DFT results

Task: estimate the transition-state theory on ωB97M-V//r²SCAN+rVV10 result for the reaction [C3H4F3S]* + Hf(NMe2)4 → NMe2* + [C3H4F3S]Hf(NMe2)3 (Hf(NMe2)4 = tetrakis(dimethylamido)hafnium) at a full inhibitor layer of CF3C2H4SH (bound by CF3C2H4SH + OH* → C3H4SF3* + H2O; 3.3 per nm²) on a-HfO₂ with an OH site density of 6.7 sites/nm² (1.19 nm² supercell, gas pressure 10 Pa) (remark: not checked against measurements; from a constrained structure, not a true saddle; one patch of a glass that a learned potential made; with estimated vibrations).
Answer: log10 of the net rate per site in s⁻¹, ignoring competing reactions (150 °C) -16.3, log10 of the net rate per site in s⁻¹, ignoring competing reactions (250 °C) -14.7 and log10 of the net rate per site in s⁻¹, ignoring competing reactions (350 °C) -13.6